Simulation summary

inward transport of F at the Al-terminated γ-TiAl(110) surface, indices of the four-atom cell, the most weakly bound atom of an adsorbed layer of 4.4 F atoms/nm² (3 per cell), with the others left on the surface, from its most stable site on the surface to that up to 2.15 Å deep by r2SCAN+rVV10 + harmonic transition-state theory on rescaled rev-vdW-DF2 geometries and vibrations (remark: not checked against measurements; the slab may have a lower magnetic state; the saddle leads to a state with another adatom moved) -> decadic logarithm of the 200 °C rate coefficient in s⁻¹ -14.8, decadic logarithm of the 300 °C rate coefficient in s⁻¹ -10.0, decadic logarithm of the 400 °C rate coefficient in s⁻¹ -6.6
in-diffusion of F at Mo/Si-terminated tetragonal MoSi2(110), θ = 1.9 F atoms nm⁻², penetration from the preferred surface site to the preferred site 2.15–4.3 Å deep by rev-vdW-DF2 + harmonic transition-state theory (remark: not checked against measurements; rough, as the saddle is mainly a motion of other atoms; the saddle leads to a state with a displaced host atom) -> decadic logarithm of the 200 °C rate coefficient in s⁻¹ -46.3, decadic logarithm of the 300 °C rate coefficient in s⁻¹ -36.2, decadic logarithm of the 400 °C rate coefficient in s⁻¹ -29.1
inward migration of fluorine at the Co/Si-terminated (100) surface of CoSi, weakest-bound atom of a 5.1 atoms/nm² F adlayer (4 per supercell), from its preferred adsorption site to its preferred subsurface site in the top 2.15 Å, others still adsorbed by BEEF-vdW + harmonic transition-state theory on rescaled rev-vdW-DF2 geometries and vibrations (remark: not checked against measurements; the saddle leads to a state with another adatom moved) -> decadic logarithm of the 200 °C rate coefficient in s⁻¹ -39.0, decadic logarithm of the 300 °C rate coefficient in s⁻¹ -30.1, decadic logarithm of the 400 °C rate coefficient in s⁻¹ -23.9
F out-diffusion at the Ni-terminated (100) face of δ-Ni2Si, b<a<c axes, F at 1.9 atoms per nm², from the minimum-energy site in the 0–2.15 Å depth range to the minimum-energy site at the surface by RPBE + harmonic transition-state theory on rescaled rev-vdW-DF2 geometries and vibrations (remark: not checked against measurements; rough, as the saddle is mainly a motion of other atoms; the saddle leads to a state with a displaced host atom) -> decadic logarithm of the 200 °C rate coefficient in s⁻¹ 9.9, decadic logarithm of the 300 °C rate coefficient in s⁻¹ 10.4, decadic logarithm of the 400 °C rate coefficient in s⁻¹ 10.8
outward diffusion of N at the Si-terminated NbSi2(10-12) surface, the most weakly bound atom of an adsorbed layer of 4.9 N atoms/nm² (5 per cell), with the others left on the surface, from its most stable site up to 2.15 Å deep to that on the surface by rev-vdW-DF2 + harmonic transition-state theory (remark: not checked against measurements) -> decadic logarithm of the 200 °C rate coefficient in s⁻¹ 6.8, decadic logarithm of the 300 °C rate coefficient in s⁻¹ 7.9, decadic logarithm of the 400 °C rate coefficient in s⁻¹ 8.7
inward diffusion of O at the Si-terminated ZrSi2(021) surface, axes c < a < b, the most weakly bound atom of an adsorbed layer of 9.8 O atoms/nm² (6 per cell), with the others left on the surface, from its most stable site on the surface to that up to 2.58 Å deep by rev-vdW-DF2 + harmonic transition-state theory (remark: not checked against measurements; magnetic, but relaxed without spin) -> decadic logarithm of the 200 °C rate coefficient in s⁻¹ 5.1, decadic logarithm of the 300 °C rate coefficient in s⁻¹ 6.5, decadic logarithm of the 400 °C rate coefficient in s⁻¹ 7.5
O migration (outward) at NiAl(100) (Al termination), 1.5 at./nm² of O, subsurface-to-surface migration between the most stable sites, starting depth up to 2.15 Å by r2SCAN+rVV10 + harmonic transition-state theory on rescaled rev-vdW-DF2 geometries and vibrations (remark: not checked against measurements; run without spin, though it may be magnetic) -> decadic logarithm of the 200 °C rate coefficient in s⁻¹ 7.1, decadic logarithm of the 300 °C rate coefficient in s⁻¹ 8.1, decadic logarithm of the 400 °C rate coefficient in s⁻¹ 8.9
inward diffusion of B at the Cu(110) surface, 1.8 B atoms/nm², from its most stable site up to 2.15 Å deep to that 2.15 to 4.3 Å deep by r2SCAN+rVV10 + harmonic transition-state theory on rescaled rev-vdW-DF2 geometries and vibrations (remark: not checked against measurements; a host atom moved far off its site) -> decadic logarithm of the 200 °C rate coefficient in s⁻¹ 1.3, decadic logarithm of the 300 °C rate coefficient in s⁻¹ 3.3, decadic logarithm of the 400 °C rate coefficient in s⁻¹ 4.7
a-SrTiO3, reaction Ti-O + NH3 → Ti-NH2 + H-O of one molecule with one Ti-O bond, at one 1.92 Å bond picked as typical, with the attacked Ti bonded to 5 O, and the leaving O to 3 Ti and 2 Sr at angles of 84°, 92°, 102° and 114° to the bond by transition-state theory on r2SCAN+rVV10 (remark: not checked against measurements; a learned potential made the glass; other bonds change too; may be several orders of magnitude too high; the search is unsure in glasses with a metal; includes the molecule's move from another atom, where it may react more easily; the attacked bond doesn't fully break; no tunnelling or back reaction) -> log10 of the rate constant in s⁻¹ from the pre-reaction complex at 25 °C -4.1
inward migration of oxygen at the Si/Ti-terminated (210) surface of TiSi, axes b < c < a, the most weakly bound atom of an adsorbed layer of 10.3 O atoms/nm² (10 per cell), with the others left on the surface, from its most stable site up to 2.15 Å deep to that 2.15 to 4.3 Å deep by r2SCAN+rVV10 + harmonic transition-state theory on rescaled rev-vdW-DF2 geometries and vibrations (remark: not checked against measurements) -> decadic logarithm of the 200 °C rate coefficient in s⁻¹ -19.5, decadic logarithm of the 300 °C rate coefficient in s⁻¹ -13.8, decadic logarithm of the 400 °C rate coefficient in s⁻¹ -9.8
a-InGaZnO4, reaction Zn-O + CH3OH → Zn-OCH3 + H-O of one molecule with one Zn-O bond, one site chosen for a low-lying TS, bond length 1.97 Å, attacked Zn neighbors: 4 O, leaving O neighbors: 2 Zn + 2 In, angles to the bond: 84°, 113°, 166° by transition-state theory on r2SCAN+rVV10 (remark: not checked against measurements; a learned potential made the glass; other bonds change too; the search is unsure in glasses with a metal; the highest of 2 saddles; includes the molecule's move from another atom, where it may react more easily; rough, as the saddle's unstable mode wasn't resolved; a higher saddle may lie on the way; no tunnelling or back reaction) -> log10 of the rate constant in s⁻¹ from the pre-reaction complex at 400 °C 12.4, log10 of the rate constant in s⁻¹ from the pre-reaction complex at 900 °C 12.6
porous carbon-doped oxide (SiCOH) with a methyl-to-silicon ratio of 2:3 (Si27C18O45H54 supercell), reaction Si-CH3 + CH3OH → Si-OCH3 + CH4 of one molecule with one Si-CH3 bond, single site chosen for a low-energy transition state: bond length 1.84 Å, Si under attack with 3 O and 1 C neighbors, departing C with 3 H and 1 Si neighbors and angles to the bond of 111°, 111° and 112° by transition-state theory on r2SCAN+rVV10 (remark: not checked against measurements; the glass is a bond-switching model; may be several orders of magnitude too high; no tunnelling or back reaction) -> log10 of the rate constant in s⁻¹ from the pre-reaction complex at 25 °C -21.3, log₁₀ of the pseudo-first-order rate constant per bond in s⁻¹, in equilibrium with gas at 1 bar and 25 °C -21.4